Simulation summary

W-Pt compound WPt5 (P-62m), +1% [1-100] uniaxial strain by DFT (PBEsol) => electronic DOS in a window of about ±0.2 eV centered on the Fermi energy 1.079 states/eV per atom, strain energy per atom 1.303 meV atom⁻¹, σ (uniaxial, tension positive) 2.797 GPa
TiWNbC3 (P3m1) by DFT (PBEsol) => electronic DOS in a window of about ±0.2 eV centered on the Fermi energy 0.367 states/eV per atom, Hill shear modulus 214.1 GPa, Hill-averaged Young's modulus 526.4 GPa, elastic constant C11 600.9 GPa, elastic constant C12 162.0 GPa, elastic constant C13 209.5 GPa
Ba2ZrTaO6 (barium zirconium tantalum oxide) (P4/mmm) by DFT (PBEsol) => electronic DOS in a window of about ±0.2 eV centered on the Fermi energy 0.210 states/eV per atom, Hill shear modulus 92.82 GPa, Hill-averaged Young's modulus 237.0 GPa, elastic constant C11 293.4 GPa, elastic constant C12 145.2 GPa, elastic constant C13 91.37 GPa
GaSbOS2 (P4/nmm) by HSE06+D3(BJ) => electronic DOS in a window of about ±0.2 eV centered on the Fermi energy 0.096 states/eV per atom
TiRh2Ga (I4/mmm) by hybrid DFT (HSE06) => electronic DOS in a window of about ±0.2 eV centered on the Fermi energy 0.222 states/eV per atom, average Fermi velocity 7.559 10⁵ m/s, Hill shear modulus 104.8 GPa, Hill-averaged Young's modulus 271.9 GPa, elastic constant C11 328.2 GPa, elastic constant C12 164.5 GPa
Ta2TiSi2C5 (P3m1) by DFT-LDA => electronic DOS in a window of about ±0.2 eV centered on the Fermi energy 0.330 states/eV per atom
Sc-Ti-In compound Sc3TiIn4 (I4/mmm), at the lattice parameters of LuSc3In4 by optB88-vdW => electronic DOS in a window of about ±0.2 eV centered on the Fermi energy 0.762 states/eV per atom, spin polarization ratio near the Fermi energy 17.51 %, maximum local spin moment 0.980 Bohr magnetons
Y-Zn-Ga compound YZnGa (P63mc) by DFT-LDA => electronic DOS in a window of about ±0.2 eV centered on the Fermi energy 0.162 states/eV per atom
Pd-Au-In compound PdAuIn2 (P4/mmm), 10 GPa by r²SCAN-L => electronic DOS in a window of about ±0.2 eV centered on the Fermi energy 0.245 states/eV per atom, average Fermi velocity 11.27 10⁵ m/s
BaLuPd2P2 (barium lutetium palladium phosphide) (P-3m1), at the lattice parameters of BaLaPd2P2 by DFT (PBEsol) => electronic DOS in a window of about ±0.2 eV centered on the Fermi energy 0.233 states/eV per atom, unscreened plasma energy averaged over polarisation directions 3.665 eV, ω_p (basal plane) 4.477 eV, c-axis unscreened plasma energy 0.468 eV, mean ρ_0 × λ over crystal directions 26.64 10⁻¹⁶ Ω m², basal-plane ρλ 17.86 10⁻¹⁶ Ω m²
Mg3Y3PtSi2 (P-62m) by GAM => electronic DOS in a window of about ±0.2 eV centered on the Fermi energy 0.403 states/eV per atom
Ba-Rh-Zn compound BaRh2Zn (R-3m) by rev-vdW-DF2 => electronic DOS in a window of about ±0.2 eV centered on the Fermi energy 0.705 states/eV per atom, average Fermi velocity 2.060 10⁵ m/s
TiPtS3Se (P3m1), ε_biax = +1.6% in the (0001) plane by DFT-LDA => electronic DOS in a window of about ±0.2 eV centered on the Fermi energy 0.366 states/eV per atom, strain energy per atom 4.914 meV atom⁻¹, average of the two in-plane principal stresses (tension taken as positive) 2.729 GPa
Nb-Au compound NbAu3 (P4/nmm) by DFT-LDA => electronic DOS in a window of about ±0.2 eV centered on the Fermi energy 0.756 states/eV per atom
Y2NBi (P4/nmm), ε_biax = -2% in the (110) plane by HSE12+SOC => electronic DOS in a window of about ±0.2 eV centered on the Fermi energy 0.028 states/eV per atom, strain energy per atom 11.88 meV atom⁻¹, average of the two in-plane principal stresses (tension taken as positive) -4.295 GPa
V3N (vanadium nitride) (P6322), at the lattice parameters of Co3N by OFR2 => electronic DOS in a window of about ±0.2 eV centered on the Fermi energy 0.952 states/eV per atom